DFT results

Compound	System	Theory	Remark	Result
α-quartz SiO2	defect pair of a carbon-on-silicon substitution and the lithium interstitial, in its lowest form at each charge	r2SCAN meta-GGA	not checked against measurements	minimum principal component of the elastic dipole tensor, charge state +1, Fermi level at the valence band maximum (positive for expansion) -9.5 eV; intermediate principal component of the defect elastic dipole in charge state +1, Fermi energy at the valence-band maximum, positive for a defect that expands the host -5.7 eV; largest principal value of the elastic dipole tensor in charge state +1 with the Fermi level at the VBM (positive for lattice expansion) -2.9 eV
fluorinated monoclinic HfO2(-111), with 18.3 F per nm²	surface F atom (bonded to Hf; 0.5 Å below the adsorbate-free surface's top heavy atom) beside intact adsorbed NH3, coverage 0.76 per nm²	r2SCAN+rVV10	the surface is metastable, as it has a lower form; a bond of the surface opens	internuclear distance of the fluorine-hafnium bond 1.92 Å